Computed values

clean Mo(110), band of the symmetric C-H stretch of CH3 bonded to O (one mode per cell) at the reacting site before the step OMe* → O* + CH3* (earlier: OMe is adsorbed alone), slab model with a cell area of 1.1 nm²
functional: rev-vdW-DF2
bond length averaged over the stretching bonds: 1.101 Å

alpha-gallium nitride, Mn_Ga-B_Ga complex, charge -1, spin 5/2, about C1 symmetry, nucleus: Ga with 4 N at 1.91 to 1.96 Å, 3.17 Å from the atom with the most spin, mean of 2 alike
functional: DFT-HSE06
⁶⁹Ga quadrupolar coupling constant C_Q: -11.1 MHz
asymmetry parameter η: 0.15
∫(ρ↑ − ρ↓) dV over the atom's Voronoi cell: 0.007 electrons
s-orbital spin population in the atom's PAW sphere: 0.002 electrons
p-projected spin magnetization within the atom's PAW sphere: 0.003 electrons
atomic d spin population ρ_d (PAW sphere): 0.002 electrons

SiHMe3 adsorbed on amorphous HfO2 with 6.7 F per nm², molecular adsorption, coverage 0.84 nm⁻²
functional: ωB97M-V//r²SCAN+rVV10
remark: not checked against measurements; one small patch, and a learned potential made the glass; the surface is metastable, as it has a lower form
E_ad (negative values indicate attraction to the surface): -0.91 eV

regular near-interfacial C-C bond in SiO2-on-4H-SiC model 4 (polar basal planes), 1.1 Å into the 4H-SiC from interface 1, the Si face, (0001), of 4H-SiC against SiO2, total charge 0, reaction: C-C + H2S → C-SH + H-C
functional: HISS
remark: one path at one site in one model; an end point may not be fully relaxed; more than one step, with one saddle converged; not checked against measurements
energy of the transition state with respect to the neutral site plus free H2S: 4.95 eV